Computed values

1. perovskite SrSnO3 (001) (Pnma), t_film = 11.4 Å: DFT-PBEsol surface energy 1.27 J/m²
2. CrPdAs (P-62m), (10-10) surface, 16.8 Å film: DFT-PBEsol surface energy 1.27 J/m²
3. RuNbO4 (I41md), (110) surface, 4.8 Å film: HISS (remark: doubtful: it includes the strain energy of another functional's geometry) surface energy 1.21 J/m²
4. trigonal Ca-Zn-Ga compound Ca3Zn2Ga (10-10) (P-3m1), t_film = 13.3 Å: DFT-PBEsol surface energy 0.91 J/m²
5. monoclinic niobium titanium carbide (Nb5TiC6) (C2/m), (010) slab, t_film = 9.4 Å: DFT-HSE06 (remark: doubtful: it includes the strain energy of another functional's geometry) surface energy 3.44 J/m²
6. tetragonal Nb-Au-Ag compound NbAu4Ag (110) (P4/mmm), t_film = 4.1 Å: MACE-MPA-0 (machine-learned potential) surface energy 1.11 J/m²
7. NaAlH4 (I41/a), (101) surface, 4.5 Å film: HISS (remark: doubtful: it includes the strain energy of another functional's geometry) surface energy 0.16 J/m²
8. Cs4CrTe4 (I-42m), (110) surface, 10.6 Å film: DFT-r2SCAN surface energy 0.21 J/m²
9. hexagonal Ta-Zn compound TaZn3 (0001) (P63/mmc), t_film = 6.7 Å: DFT (LDA) (remark: doubtful: it includes the strain energy of another functional's geometry) surface energy 2.28 J/m²
10. rhombohedral Hg2Zn3Se2Te3 (11-20) (R3m), t_film = 8.6 Å: DFT-PBEsol surface energy 0.26 J/m²
11. tetragonal B2CS (110) (I-42d), t_film = 7.3 Å: DFT-HSE06 surface energy 1.84 J/m²
12. V2Mo13 (P-1), (110) surface, 8.3 Å film: DFT-PBEsol surface energy 3.62 J/m²
13. hexagonal Sc-Rh-Pd-Ga compound Sc3Rh2PdGa3 (10-10) (P-62m), t_film = 6.2 Å: vdW-DF2 (remark: doubtful: it includes the strain energy of another functional's geometry) surface energy 1.30 J/m²
14. monoclinic Bi2AsS2 (010) (C2/m), t_film = 8.1 Å: DFT-HSE06 surface energy 0.53 J/m²
15. Ag6ZnGa5 (C2/m), (010) surface, 8.7 Å film: DFT-r2SCAN surface energy 0.71 J/m²
16. Mg4ZnIn5 (P4/mmm), (101) surface, 9.4 Å film: DFT-HSE06 (remark: doubtful: it includes the strain energy of another functional's geometry) surface energy 0.60 J/m²